We ran PBEsol on Na(Pd) in PdAl (P213) (site fraction 1/16) and found that its near-Fermi-level density of states (DOS, window half-width ≈ 0.4 eV) is 0.245 states/eV per atom.